First-principles data

Within r2SCAN, BaMgInGe2 in I-4m2 is found to have an Im ε_inter at ħω = 3 eV of 16 and an Im ε_inter at ħω = 5 eV of 6.5. dimolybdenum nitride in Pbcn was studied in r2SCAN, where its plasma frequency equals 3.44 eV, its v_F,rms equals 3.00 ×10⁵ m/s, its figure of merit ρ_0λ equals 14.0 ×10⁻¹⁶ Ω m², its lowest free-carrier plasma energy equals 2.99 eV, its largest principal plasma frequency equals 3.66 eV and its resistivity × MFP along the best axis equals 12.2 ×10⁻¹⁶ Ω m². Within r²SCAN+rVV10, C4H14N2O11S2U in C2/c is found to have a G-modulus of 13.7 GPa, a Young's modulus of 36.6 GPa, a ν of 0.34, a mass per unit volume of 3.02 g/cc, a bulk modulus −V(∂P/∂V) of 33.7 GPa and an A^U of 2.2. GdNiGe2 in Cmcm was studied in r2SCAN, where its partial DOS of Gd 5d states at E_F per eV and Gd atom equals 0.44, its partial DOS of Gd 4f states at E_F per eV and Gd atom equals 0.049, its partial DOS of Ni 3d states at E_F per eV and Ni atom equals 0.46, its partial DOS of Ge 4s states at E_F per eV and Ge atom equals 0.055 and its partial DOS of Ge 4p states at E_F per eV and Ge atom equals 0.22. Within r2SCAN, TiNi7Sb2As2 in I4/mmm is found to have a main component V_zz of the EFG tensor at Ti of 0.11 ×10²¹ V/m², a η_Q(Ti) of 0.00, a magnitude of the Ti quadrupole coupling constant of 0.655 MHz, a highest pure quadrupole resonance frequency of titanium of 0.140 MHz, a main component V_zz of the EFG tensor at Sb of 3.58 ×10²¹ V/m² and a η_Q(Sb) of 0.00. Within r²SCAN+rVV10, La8As3Te4Se in R-3m is found to have a D(E_F) of 0.41 per eV per atom. beta-NiZn in Pm-3m was studied in r2SCAN, where its CIELAB lightness L* equals 81, its a* coordinate in CIELAB color space equals -3, its b* (CIELAB color) equals 13 and its C*_ab equals 14. TiFeP in P21/m was studied in r2SCAN, where its magnetic moment equals 0.16 Bohr magnetons per atom. SmPtSn in Pnma was studied in r2SCAN, where its spectral reflectance R(λ) at 450 nm equals 41 %, its spectral reflectance R(λ) at 550 nm equals 41 %, its spectral reflectance R(λ) at 633 nm equals 49 % and its spectral reflectance R(λ) at 650 nm equals 50 %. Within r2SCAN, zinc titanium nitride in I-42d is found to have a main component V_zz of the EFG tensor at Zn of 1.16 ×10²¹ V/m², a η_Q(Zn) of 0.00, a magnitude of the Zn quadrupole coupling constant of 3.43 MHz, a highest pure quadrupole resonance frequency of zinc of 1.03 MHz, a main component V_zz of the EFG tensor at Ti of -1.34 ×10²¹ V/m² and a η_Q(Ti) of 0.00. Nb4SnC2As in P-6m2 was studied in r2SCAN, where its D(E_F) equals 0.46 per eV per atom. Within r²SCAN+U+rVV10, KYCrCl6 in C2/c is found to have a m_e* of 37.00 m_e. BaRhH3 in C2221 was studied in r2SCAN, where its ⟨q_Bader⟩(Ba) equals 1.43 e, its ⟨q_Bader⟩(Rh) equals -0.27 e and its ⟨q_Bader⟩(H) equals -0.39 e. Within r2SCAN, Cs3AgCa2F9 in C2/m is found to have a magnetic moment of 0.07 Bohr magnetons per atom. UCo6Ge6 in P6/mmm was studied in r2SCAN, where its 6d-projected electron count per U site in the occupied bands equals 3.3, its U 6d-band center vs. E_F (occupied states) equals -4.37 eV, its 5f-projected electron count per U site in the occupied bands equals 3.0, its U 5f-band center vs. E_F (occupied states) equals -1.16 eV, its 3d-projected electron count per Co site in the occupied bands equals 8.0 and its Co 3d-band center vs. E_F (occupied states) equals -1.86 eV. TlPu2O6 in P312 was studied in r²SCAN+U, where its magnetic moment equals 0.00 Bohr magnetons per atom. Within HSE06, Ag2VF8 in C2/m is found to have a largest unsigned sphere-projected magnetic moment among silver sites of 0.32 Bohr magnetons and a largest unsigned sphere-projected magnetic moment among fluorine sites of 0.16 Bohr magnetons. Within r²SCAN+U, BaFe(BO3)2 in P-1 is found to have a main component V_zz of the EFG tensor at Ba of -8.32 ×10²¹ V/m², a η_Q(Ba) of 0.49, a magnitude of the Ba quadrupole coupling constant of 47.5 MHz, a highest pure quadrupole resonance frequency of barium of 24.6 MHz, a main component V_zz of the EFG tensor at Fe of 1.22 ×10²¹ V/m² and a η_Q(Fe) of 0.65. Within r²SCAN+rVV10 shifted to the HSE06 gap, NaSr2InBr6 in R3 is found to have an absorption threshold for vertical transitions at α = 1 μm⁻¹ of 4.12 eV, a computed onset–gap separation (E_onset − E_gap) of 0.01 eV, an absorption threshold for vertical transitions at α = 10 μm⁻¹ of 4.52 eV, a linear absorption coefficient (direct transitions, 589 nm) of 0.00 per μm and a theoretical maximum power conversion efficiency of a 0.5 μm thick solar cell from direct absorption of 0.0 %. Ti6CuP2 in P-62m was studied in r2SCAN, where its unscreened free-electron (Drude) plasma energy equals 3.01 eV, its smallest eigenvalue of the unscreened plasma frequency tensor equals 1.95 eV, its energy of the lowest plasmon mode equals 18.22 eV, its solar absorptance of an opaque sample equals 43 %, its visible light transmittance of a 10 nm film equals 22 % and its width of the hyperbolic frequency range equals 0.00 eV. CuC6N2H4SCl in Ima2 was studied in r²SCAN+rVV10, where its m_e* equals 3.20 m_e. Within r2SCAN, Mg3ZrFe8 in R3m is found to have a resistivity–mean free path product along the worst axis of 17.1 ×10⁻¹⁶ Ω m² and a degree of transport spin polarisation of 70 %. Ni10GeB3 in Fm-3m was studied in r2SCAN, where its 3d-projected electron count per Ni site in the occupied bands equals 8.8, its Ni 3d-band center vs. E_F (occupied states) equals -2.19 eV, its 4s-projected electron count per Ge site in the occupied bands equals 1.5, its Ge 4s-band center vs. E_F (occupied states) equals -9.74 eV, its 4p-projected electron count per Ge site in the occupied bands equals 3.1 and its Ge 4p-band center vs. E_F (occupied states) equals -4.62 eV. LaPtGa2Al in Imm2 was studied in r2SCAN, where its magnitude of the Al quadrupole coupling constant equals 11.4 MHz and its highest pure quadrupole resonance frequency of aluminum equals 3.42 MHz.